Calculated properties

According to r²SCAN, nitrogen at the oxygen position (NO) in alpha-quartz GeO2 (P3_121) (in the q = -1 charge state) has an average Bader charge of 2 Ge atoms 1.8 Å from the defect center of 2.35 e, a Q_O (Bader, single atom at r = 2.8 Å from the defect centre) of -1.26 e, an average Bader charge of 2 O atoms 2.9 Å from the defect center of -1.27 e, an average Bader charge of 4 O atoms 3.0 Å from the defect center of -1.26 e, a Q_Ge (Bader, single atom at r = 3.1 Å from the defect centre) of 2.52 e and a Q_O (Bader, single atom at r = 3.1 Å from the defect centre) of -1.26 e.
At the r²SCAN level, a Zn atom (neighbours O at 1.91, 2.01, 2.03 and 2.06 Å; nearest metal Zn at 2.74 Å; 5.19 Å from the defect) at an O vacancy (charge +1; the missing O was bonded to 4 Zn; nearest metals Zn at 1.6 Å, Zn at 2.1 Å, Zn at 2.7 Å, Zn at 2.7 Å and Ga at 3.2 Å) in amorphous gallium zinc oxide with an atomic Ga:Zn ratio of 1:5 (remark: not checked against measurements; a learned potential made the glass; the isotropic part lacks core polarization; this form is never the stable one in HSE06) shows an A_iso(⁶⁷Zn) of 10.9 MHz, a ⁶⁷Zn hyperfine tensor eigenvalue closest to zero of 10.1 MHz, an intermediate-magnitude ⁶⁷Zn A-tensor principal component of 10.8 MHz and a principal value of A(⁶⁷Zn) with the largest magnitude of 11.7 MHz.
According to ωB97M(2) with measured sublimation enthalpies, the reaction Ru(cymene)(tmm)(g) + 7 N2H4(g) → Ru(s) + 14 HCN(g) + 17 H2(g) (cymene: p-cymene, tmm: trimethylenemethane) (remark: the same calculation in ωB97M-V missed its lab check) has a ΔH_298K for the reaction of 11.58 eV.
According to scalar-relativistic MP2, a pair of neutral Si and Rb atoms in vacuum (most stable electronic state found, E = 0 for the dissociated atoms) (remark: not checked against measurements) has an interaction energy at a separation of 0.7 Å of 365.3 eV, an interaction energy at a separation of 0.8 Å of 237.5 eV, an interaction energy at a separation of 0.9 Å of 162.2 eV, an interaction energy at a separation of 1 Å of 112.8 eV, an interaction energy at a separation of 1.1 Å of 77.60 eV and an interaction energy at a separation of 1.2 Å of 53.01 eV.
At the RPBE//rev-vdW-DF2 level, the breakdown of surface-bound Al(CH3CH(CH2)CH3)Br2 into AlBr2 and CH3CH(CH2)CH3 adsorbates on the aluminum-terminated (110) face of γ-phase TiAl (remark: the saddle has no imaginary mode on a rigid slab) shows an activation energy from the adsorbed reactant of 0.36 eV and an E_TS relative to the gas-phase reactant of -0.46 eV.
At the ωB97X-D3(BJ) level, gaseous GeH(OH)⁻ (doublet, anion of: hydrido(hydroxo)germanium) shows a Ge(center)–H(ligand) distance of 1.638 angstrom, a d(Ge–O) of 1.897 angstrom and a θ(H–Ge–O) of 94 deg.
According to rev-vdW-DF2, SiCl2CH3 adsorbed on the (111) facet of CoSi2 with Si as the terminating layer has a d_min(Si–Co), adsorbate Si to surface Co of 2.34 angstrom, a C–H bond distance in the adsorbate of 1.10 angstrom, a C–Si bond distance in the adsorbate of 1.88 angstrom and a Si–Cl bond distance in the adsorbate of 2.12 angstrom.
At the PBE0-D3(BJ)//ωB97X-D3(BJ) level, the gas-phase ion-pair formation e⁻ + GeHMeCl2 → GeMeCl2⁺ + H⁻ + e⁻ (remark: not checked against measurements) shows a thermodynamic threshold (T = 0 K) of 10.36 eV.
At the r2SCAN with semicore states level, a Ga atom (bonded to 4 O at 1.85 to 1.89 Å) (the lower in coupling of 2 such) in a-InGaZnO4 cooled at a rate of 3 × 10¹² K/s (quenched, defect-free, sample ID 5) (remark: such values missed their lab check; a learned potential made the glass) shows a gallium-71 quadrupolar coupling C_Q of -11.0 MHz.
At the optB88-vdW//rev-vdW-DF2 level, the reaction Ti(Cp)* → Ti(cyclo[CCHCHCHCH])* + H* on Si-terminated TiSi(210) (axes b < c < a) (remark: this method puts whole depositions too far uphill) shows an energy of reaction with all species adsorbed separately of 0.31 eV.
According to RPBE//rev-vdW-DF2, the dissociation step Zn(C2H5)(a) → Zn(a) + C2H5(a) on nickel (111) has an activation energy from the adsorbed reactant of 1.13 eV.
At the rev-vdW-DF2 level, Ta(CH3)(NH3)Cl2 adsorbed on the nitrogen-terminated (10-11) face of epsilon-phase TaN (remark: some starts fell apart, so it may be short-lived) shows a d_min(Ta–N), adsorbate Ta to surface N of 2.00 angstrom, a shortest Ta-Ta bond length at the adsorbate/surface interface of 2.90 angstrom, a d_min(C–Ta), adsorbate C to surface Ta of 2.29 angstrom, a d_min(Cl–Ta), adsorbate Cl to surface Ta of 2.63 angstrom, a Ta–C bond distance in the adsorbate of 2.38 angstrom and a d_max(Ta-Cl) within the adsorbate of 2.66 angstrom.